Pb3SnSe4 (P4/mmm), uniaxial strain ε = +0.8% along [110] | PBE | lattice parameter a: 4.380 angstrom | c: 12.39 angstrom | crystal density: 7.383 g/cm³ | mean nearest-neighbor separation: 3.069 angstrom | minimum first-shell distance around Sn: 3.048 angstrom | largest Sn–ligand distance in the first coordination shell: 3.110 angstrom
Ba2FeNbO6 (P4/mmm), -1% isotropic strain within the (110) plane | PBEsol (remark: not the ground state) | lattice parameter a: 3.985 angstrom | c: 8.179 angstrom | crystal density: 6.641 g/cm³ | mean nearest-neighbor separation: 2.131 angstrom | minimum first-shell distance around O: 1.957 angstrom | largest O–ligand distance in the first coordination shell: 2.132 angstrom
NbWTi2O8 (Cm), +0.5% isotropic strain within the (001) plane | r²SCAN | lattice parameter a: 12.58 angstrom | lattice parameter b: 3.868 angstrom | c: 6.585 angstrom | crystal density: 5.542 g/cm³ | mean nearest-neighbor separation: 1.895 angstrom | minimum first-shell distance around Ti: 1.739 angstrom
NbO2 (Pbca), +1% biaxial strain in the (001) plane | PBE | lattice parameter a: 5.062 angstrom | lattice parameter b: 5.370 angstrom | c: 9.795 angstrom | crystal density: 6.232 g/cm³ | mean nearest-neighbor separation: 2.075 angstrom | minimum first-shell distance around O: 2.042 angstrom; vs experiment: unstrained NbO2 (I41/a): density 5.9 g/cm³ (single crystal, 293 K)
B11 ZrAg (P4/nmm) | PBEsol | lattice parameter a: 3.445 angstrom | c: 6.529 angstrom | crystal density: 8.534 g/cm³ | mean nearest-neighbor separation: 2.877 angstrom; vs experiment: a = 3.471, c = 6.603 Å (B11)
cubic SrRuO3 | PBE (remark: not the ground state) | lattice parameter a: 3.972 angstrom | crystal density: 6.271 g/cm³ | mean nearest-neighbor separation: 2.151 angstrom; vs experiment: SrRuO3 (orthorhombic, Pnma): density 6.484 g/cm³
ordered Mg0.5Zn0.5O (Pm) | PBE | lattice parameter a: 5.693 angstrom | lattice parameter b: 3.301 angstrom | c: 10.46 angstrom | crystal density: 4.114 g/cm³ | mean nearest-neighbor separation: 1.991 angstrom | β angle of the conventional unit cell: 90.00 °
Sr2CaMn4O8 (Cmmm) | PBE+U | lattice parameter a: 4.019 angstrom | lattice parameter b: 27.48 angstrom | c: 3.869 angstrom
Ba2FeVO6 (P4/mmm) | PBE | lattice parameter a: 3.932 angstrom | c: 8.296 angstrom | crystal density: 6.181 g/cm³ | mean nearest-neighbor separation: 2.100 angstrom
Ni2InSb (Fm-3m) | PBEsol | lattice parameter a: 6.303 angstrom | crystal density: 9.391 g/cm³ | mean nearest-neighbor separation: 2.729 angstrom | minimum first-shell distance around In: 2.729 angstrom | largest In–ligand distance in the first coordination shell: 2.729 angstrom
ordered Co2Si0.75Ge0.25 (Pm), ferromagnetic | PBEsol | lattice parameter a: 4.847 angstrom | lattice parameter b: 3.693 angstrom | c: 7.015 angstrom | crystal density: 8.311 g/cm³ | mean nearest-neighbor separation: 2.294 angstrom | β angle of the conventional unit cell: 90.13 °
CdMg3S2Se2 (Cmm2), +0.75% biaxial strain in the (001) plane | PBEsol | lattice parameter a: 8.306 angstrom | lattice parameter b: 8.317 angstrom | c: 5.761 angstrom | crystal density: 3.400 g/cm³ | mean nearest-neighbor separation: 2.498 angstrom | minimum first-shell distance around Se: 2.558 angstrom